{"compound": "cubic CdSe(110)/CdZnTe2(100) [zincblende (110)] interface, fit 3", "method": "r²SCAN+rVV10 with dielectric-dependent hybrid r²SCAN band edges", "remark": "this method missed its lab check", "ΔEv (CdSe relative to CdZnTe2) [eV]": -0.81, "ΔEc (CdSe relative to CdZnTe2) [eV]": -0.86}
{"compound": "InGaSb2(001) [zincblende (100)]/InPS4(100) interface", "method": "r²SCAN+rVV10 with HSE06 band edges", "ΔEv (InGaSb2 relative to InPS4) [eV]": 2.01, "ΔEc (InGaSb2 relative to InPS4) [eV]": -1.34}
{"compound": "NaInSe2(10-14)/La2O2Se(01-11) interface", "method": "r²SCAN+rVV10 with HSE06 band edges", "ΔEv (NaInSe2 relative to La2O2Se) [eV]": 0.12, "ΔEc (NaInSe2 relative to La2O2Se) [eV]": -1.36}
{"compound": "InGaP2(112) [zincblende (110)]/ZnGeAs2(110) interface, fit 2", "method": "r²SCAN+rVV10 with dielectric-dependent hybrid r²SCAN band edges", "remark": "not checked against measurements", "ΔEv (InGaP2 relative to ZnGeAs2) [eV]": -0.49, "ΔEc (InGaP2 relative to ZnGeAs2) [eV]": 0.43}
{"compound": "FeF2(101)/TiO2(100) [P4_2/mnm] interface", "method": "r²SCAN+rVV10 with HSE06 band edges", "ΔEv (FeF2 relative to TiO2) [eV]": 1.28, "ΔEc (FeF2 relative to TiO2) [eV]": 1.62}
{"compound": "CdTe(110)/InSb(110) interface", "method": "r²SCAN+rVV10 with HSE06 band edges", "ΔEv (CdTe relative to InSb) [eV]": -0.74, "measured": "the interface of InSb with CdTe: valence band offset = 0.87 eV (in size, (100) face, room temperature deposit, not ordered, abrupt interface, soft X-ray photoemission)"}
{"compound": "GeAsSe(001)/TaON(100) interface", "method": "r²SCAN+rVV10 with HSE06 band edges", "ΔEv (GeAsSe relative to TaON) [eV]": 1.32, "ΔEc (GeAsSe relative to TaON) [eV]": 0.52}
{"compound": "P63/mmc MoSe2(0001) on I4/mmm Sm2O2Te(101)", "method": "r²SCAN+rVV10 with HSE06 band edges", "remark": "4f levels left out", "ΔEv (MoSe2 relative to Sm2O2Te) [eV]": -0.96, "ΔEc (MoSe2 relative to Sm2O2Te) [eV]": -1.59}
{"compound": "RuS2(100)/hexagonal CuAlO2(10-10) interface", "method": "r²SCAN+rVV10 with HSE06 band edges", "ΔEv (RuS2 relative to CuAlO2) [eV]": 0.21, "ΔEc (RuS2 relative to CuAlO2) [eV]": -1.55}
{"compound": "SrBi2O4(100)/SiO2(100) [I-42d] interface", "method": "r²SCAN+rVV10 with HSE06 band edges", "ΔEv (SrBi2O4 relative to SiO2) [eV]": 2.49, "ΔEc (SrBi2O4 relative to SiO2) [eV]": -1.80}
{"compound": "NbFeSb(110)/AlInAs2(100) [zincblende (110)] interface", "method": "r²SCAN+rVV10 with HSE06 band edges", "ΔEv (NbFeSb relative to AlInAs2) [eV]": 0.66, "ΔEc (NbFeSb relative to AlInAs2) [eV]": 0.51}
{"compound": "OsAs2(010)/tetragonal GeO2(101) interface", "method": "r²SCAN+rVV10 with HSE06 band edges", "ΔEv (OsAs2 relative to GeO2) [eV]": 2.13, "ΔEc (OsAs2 relative to GeO2) [eV]": -0.36}
{"compound": "AgGaSe2(103)/CuAlTe2(103) interface", "method": "HSE06", "remark": "not checked against measurements", "ΔEv (AgGaSe2 relative to CuAlTe2) [eV]": -0.68, "ΔEc (AgGaSe2 relative to CuAlTe2) [eV]": -1.40}
{"compound": "SiC(110) [F-43m]/BaF2(110) interface", "method": "r²SCAN+rVV10 with HSE06 band edges", "ΔEv (SiC relative to BaF2) [eV]": 5.21, "ΔEc (SiC relative to BaF2) [eV]": -1.41}
{"compound": "P42/mnm GeO2(101) on C2/c ZnSiO3(100)", "method": "r²SCAN+rVV10 with HSE06 band edges", "ΔEv (GeO2 relative to ZnSiO3) [eV]": 0.38, "ΔEc (GeO2 relative to ZnSiO3) [eV]": -1.42}
{"compound": "trigonal Si3N4(10-10)/cubic C(110) interface", "method": "r²SCAN+rVV10 with HSE06 band edges", "ΔEv (Si3N4 relative to C) [eV]": -0.49, "ΔEc (Si3N4 relative to C) [eV]": 0.35, "measured": "the interface of C with Si3N4: valence band offset = 2.7 eV (C's edge is the higher, film, C is epitaxial graphene on 6H-SiC, XPS)"}
{"compound": "ZnGeAs2(100)/MgGeP2(001) interface", "method": "HSE06", "remark": "not checked against measurements", "ΔEv (ZnGeAs2 relative to MgGeP2) [eV]": 0.68, "ΔEc (ZnGeAs2 relative to MgGeP2) [eV]": -0.36}
{"compound": "Sr2NI(10-14)/SrAs(10-10) interface", "method": "r²SCAN+rVV10 with HSE06 band edges", "ΔEv (Sr2NI relative to SrAs) [eV]": -1.17, "ΔEc (Sr2NI relative to SrAs) [eV]": 1.06}
{"compound": "Pnma LaBO3(101) on I4/mmm Ba4As2O(001)", "method": "r²SCAN+rVV10 with HSE06 band edges", "ΔEv (LaBO3 relative to Ba4As2O) [eV]": -3.73, "ΔEc (LaBO3 relative to Ba4As2O) [eV]": 1.87}
{"compound": "F-43m SiC(110) on P3121 Te(10-10)", "method": "r²SCAN+rVV10 with HSE06 band edges", "ΔEv (SiC relative to Te) [eV]": -1.67, "ΔEc (SiC relative to Te) [eV]": 0.14}
{"compound": "AlGaAs2(100) [zincblende (110)]/CeO2(110) interface", "method": "r²SCAN+rVV10 with HSE06 band edges", "ΔEv (AlGaAs2 relative to CeO2) [eV]": 2.56, "ΔEc (AlGaAs2 relative to CeO2) [eV]": 0.83}
{"compound": "Mg3P2O8(011)/cubic HfO2(110) interface", "method": "r²SCAN+rVV10 with HSE06 band edges", "ΔEv (Mg3P2O8 relative to HfO2) [eV]": -0.78, "ΔEc (Mg3P2O8 relative to HfO2) [eV]": 1.03}
{"compound": "R-3m Sr2NBr(10-14) on Pm-3m ScF3(110)", "method": "r²SCAN+rVV10 with HSE06 band edges", "ΔEv (Sr2NBr relative to ScF3) [eV]": 5.78, "ΔEc (Sr2NBr relative to ScF3) [eV]": -0.14}
{"compound": "PbSe(111)/MoSe2(0001) interface", "method": "r²SCAN+rVV10 with HSE06 band edges", "ΔEv (PbSe relative to MoSe2) [eV]": 1.12}
{"compound": "SnWO4(010)/WSe2(0001) interface", "method": "r²SCAN+rVV10 with HSE06 band edges", "ΔEv (SnWO4 relative to WSe2) [eV]": -0.36, "ΔEc (SnWO4 relative to WSe2) [eV]": 0.00}
{"compound": "ZnTe(110)/CuGaTe2(110) interface", "method": "r²SCAN+rVV10 with dielectric-dependent hybrid r²SCAN band edges", "ΔEv (ZnTe relative to CuGaTe2) [eV]": -0.61}
{"compound": "LiBr(100)/CoAsS(010) interface", "method": "r²SCAN+rVV10 with HSE06 band edges", "ΔEv (LiBr relative to CoAsS) [eV]": -2.09, "ΔEc (LiBr relative to CoAsS) [eV]": 2.25}
{"compound": "Sr2NI(10-11)/AgAlS2(110) interface", "method": "r²SCAN+rVV10 with HSE06 band edges", "ΔEv (Sr2NI relative to AgAlS2) [eV]": 1.88, "ΔEc (Sr2NI relative to AgAlS2) [eV]": 1.49}
{"compound": "tetragonal HfO2(001)/CaO(100) interface", "method": "r²SCAN+rVV10 with HSE06 band edges", "ΔEv (HfO2 relative to CaO) [eV]": -2.00, "ΔEc (HfO2 relative to CaO) [eV]": -1.01}
{"compound": "hexagonal ZnS(10-10) [4H polytype]/AlNbO4(001) interface", "method": "r²SCAN+rVV10 with HSE06 band edges", "ΔEv (ZnS relative to AlNbO4) [eV]": 2.21, "ΔEc (ZnS relative to AlNbO4) [eV]": 0.54}
{"compound": "AgInS2(110)/CdSiAs2(110) interface", "method": "r²SCAN+rVV10 with dielectric-dependent hybrid r²SCAN band edges", "remark": "not checked against measurements", "ΔEv (AgInS2 relative to CdSiAs2) [eV]": -0.84, "ΔEc (AgInS2 relative to CdSiAs2) [eV]": -0.62}
{"compound": "Nb2O5(100)/Ta2O5(100) interface", "method": "r²SCAN+rVV10 with HSE06 band edges", "ΔEv (Nb2O5 relative to Ta2O5) [eV]": -0.14, "ΔEc (Nb2O5 relative to Ta2O5) [eV]": -0.72}